DFT results

- aqueous-phase oxidation of the Si-Si bond of SiH3-SiH3 (Si cluster model) by HO2⁻, 4 additional explicit water molecules, 1 M etchant, stepwise oxidation, alternative to the lowest pathway found: r2SCAN-D4/SMD//B3LYP-D4 (remark: this method missed its lab check) ΔG‡ at 25 °C (maximum rise in G from the reactants or any prior minimum) 30.9 kJ mol⁻¹
- breaking of the In-N bond in a cluster model of InN, In(OH)F(H2O)-NHIn(OH)2(H2O), by HF with H3O⁺ participation in the aqueous phase, via initial addition of the incoming ligand to the metal, 1 M etchant as a preformed complex, 3 added explicit waters: PBE0-D3(BJ)/SMD//B3LYP-D4 (remark: this method missed its lab check; the metal has fewer neighbors than in many solids, so may react far more easily than its film; the metal may hold too few waters; ωB97M-V's barriers on metals are below measured ones; forms with a further bridge, which can be much lower, were left out) ΔG‡ at 25 °C (maximum rise in G from the reactants or any prior minimum) 87.8 kJ mol⁻¹, log10 of the Eyring rate constant per bond (s⁻¹) at 25 °C and 1 M preassociated etchant -2.6
- HF-induced splitting of In(OH)2(H2O)-AsH2 (InAs model cluster) at its In–As bond under aqueous conditions, 6 additional explicit water molecules, 1 M etchant, alternative to the lowest pathway found, incoming group binds to the metal first: LC-ωPBE-D3(BJ)/SMD//B3LYP-D4 (remark: this method missed its lab check; rough, as a constrained structure stands in for a saddle; the metal has fewer neighbors than in many solids, so may react far more easily than its film; the metal may hold too few waters; ωB97M-V's barriers on metals are below measured ones) ΔG‡ at 25 °C (maximum rise in G from the reactants or any prior minimum) 73.8 kJ mol⁻¹
- aqueous cleavage of the Sn-O bond of Sn(CH3)(OH)2-OSn(OH)2CH3 (a cluster model of a tin-oxo resist) by water, hydrolytic cleavage in neat water with 3 additional explicit waters: PBE0-D3(BJ)/SMD//B3LYP-D4 (remark: this method missed its lab check; the metal has fewer neighbors than in many solids, so may react far more easily than its film; the metal may hold too few waters; ωB97M-V's barriers on metals are below measured ones; forms with a further bridge, which can be much lower, were left out) ΔG‡ at 25 °C (maximum rise in G from the reactants or any prior minimum) 22.6 kJ mol⁻¹, log10 of the reaction rate per bond in 1/s from the Eyring equation for pure water at 25 °C 8.8
- the aqueous cleavage of the Si-H bond of SiH(SiH3)F-H (a cluster model of silicon) by OH⁻, 3 further explicit waters, etchant at 1 mol/L, associative path: ωB97M-V/C-PCM//B3LYP-D4 (remark: this method missed its lab check; another path, with a much lower barrier, may be taken instead; rough, as its top isn't a saddle) ΔG‡ at 25 °C (maximum rise in G from the reactants or any prior minimum) 45.5 kJ mol⁻¹, lg(k/s⁻¹) per bond from Eyring theory at 25 °C and c(etchant) = 1 mol/L 4.8
- the aqueous cleavage of the Si-O bond of Si(OH)F2-OSi(OH)3 (a cluster model of SiO2) by two HF, 3 further explicit waters, etchant at 1 mol/L, its parts already together, an alternative to the lowest path found, associative path: ωB97M-V/C-PCM//B3LYP-D4 (remark: this method missed its lab check) ΔG‡ at 25 °C (maximum rise in G from the reactants or any prior minimum) 41.4 kJ mol⁻¹
- the aqueous oxidation of the Si-H bond of SiH2(SiH3)-H (a cluster model of silicon) by H2O2 with HF, 3 further explicit waters, etchant at 1 mol/L, its parts already together, an alternative to the lowest path found, one-step oxidation: r2SCAN-D4/SMD//B3LYP-D4 (remark: this method missed its lab check) ΔG‡ at 25 °C (maximum rise in G from the reactants or any prior minimum) 100.0 kJ mol⁻¹
- the aqueous cleavage of the Si-N bond of Si(OH)3-NHSi(NH2)3 (a cluster model of silicon nitride) by H3PO4, 3 further explicit waters, etchant at 1 mol/L, associative path: ωB97M-V/SMD//B3LYP-D4 (remark: this method missed its lab check; ωB97M-V's Si-N barriers are far below those from measured etch rates) ΔG‡ at 25 °C (maximum rise in G from the reactants or any prior minimum) 51.2 kJ mol⁻¹, lg(k/s⁻¹) per bond from Eyring theory at 25 °C and c(etchant) = 1 mol/L 3.8, log10 k_Eyring (second order, per bond, k in L mol⁻¹ s⁻¹, dilute limit, 25 °C) 6.9
- aqueous reaction Si(NH2)F2-N(SiH3)2 + H2PO4⁻ (Si–N scission, SiN_x cluster model), 3 additional explicit water molecules, 1 M etchant, associative mechanism: ωB97M-V/C-PCM//B3LYP-D4 (remark: this method missed its lab check; rough, as its top isn't a saddle; ωB97M-V's Si-N barriers are far below those from measured etch rates) ΔG‡ at 25 °C (maximum rise in G from the reactants or any prior minimum) 31.7 kJ mol⁻¹, lg(k/s⁻¹) per bond from Eyring theory at 25 °C and c(etchant) = 1 mol/L 7.2
- hydrolytic cleavage of the silicon–germanium bond of the SiGe model compound SiF3-Ge(SiH3)3 by H2O in an aqueous medium, associative route in pure H₂O, 3 explicit waters in addition to the reactants: LC-ωPBE-D3(BJ)/SMD//B3LYP-D4 (remark: this method missed its lab check; ωB97M-V's barriers for Ge and SiGe are far above those from measured etch rates) ΔG‡ at 25 °C (maximum rise in G from the reactants or any prior minimum) 71.3 kJ mol⁻¹, log10 of the reaction rate per bond in 1/s from the Eyring equation for pure water at 25 °C 0.3
- reaction in which H2PO4⁻ helps water split the Si–N bond of the silicon nitride model fragment Si(OH)3-NH2 in an aqueous medium, 3 additional explicit H₂O, etchant at 1 mol L⁻¹, alternative pathway (associative) rather than the lowest found: PBE0-D3(BJ)/SMD//B3LYP-D4 (remark: this method missed its lab check; ωB97M-V's Si-N barriers are far below those from measured etch rates) ΔG‡ at 25 °C (maximum rise in G from the reactants or any prior minimum) 26.7 kJ mol⁻¹
- Si-Si cleavage reaction between F⁻(aq) and the Si(OH)3-SiH2F cluster model of silicon, 3 additional explicit H₂O, etchant at 1 mol L⁻¹, alternative pathway (associative) rather than the lowest found: PBE0-D3(BJ)/SMD//B3LYP-D4 (remark: this method missed its lab check) ΔG‡ at 25 °C (maximum rise in G from the reactants or any prior minimum) 53.4 kJ mol⁻¹